Calculated properties

compound	symmetry	system	theory	remark	result
Ag1 Dy1 Se2	#166	-	PBEsol+U+SOC	-	largest spin moment on one atom 4.852 μB; largest orbital moment on one atom, in size 2.964 μB
Nb	-	under uniaxial strain of -2% in the [001] direction	DFT-PBEsol	-	density of states within about 0.2 eV of the Fermi level 1.521 states/eV per atom; mean Fermi velocity 5.577 10⁵ m/s; energy relative to the unstrained cell 3.380 meV/atom; uniaxial stress, positive in tension -3.192 GPa
C5H5FAtN	#11	-	rVV10	-	formation energy -0.26 eV per atom
AgNaIn2S4	I-42m	-	OFR2	-	volume 24.9 Å³ per atom
Al1 Sb1 Se1 Zn1	#160	-	WC	doubtful: the gap is so narrow that the bands may be inverted	mean electron effective mass 0.08 electron masses
FeAsP	P2/m	-	SevenNet-l3i5 (machine-learned potential)	-	formation energy -0.40 eV per atom
Co1 Cu3	#59	-	DFT-r2SCAN	not the ground state; doubtful: the cell isn't fully relaxed	density of states within about 0.2 eV of the Fermi level 0.522 states/eV per atom; spin polarisation near the Fermi level -37.91 %; largest spin moment on one atom 1.840 μB
Cu1 O6 Ta1 V1	#1	-	DFT-PBEsol	not the ground state	volume 11.5 Å³ per atom
Pb3 Sn1 Te4	#65	-	DFT-r2SCAN	-	bulk modulus 42 GPa
montroydite (HgO)	-	-	DD-r2SCANH	-	calculated smallest direct gap 2.902 eV; median energy of the optical transitions 7.114 eV
ordered In0.2Al0.8P0.8As0.2	#82	-	MACE-MPA-0 (machine-learned potential)	-	bulk modulus 90 GPa
Cd1 O6 Si2 Sn1	#148	-	rev-vdW-DF2	-	mean electron effective mass 1.03 electron masses